{"compound": "half-Heusler ZrPdSn", "method": "r2SCAN+rVV10", "relative energy of the PbFCl-type form [meV per atom]": 154}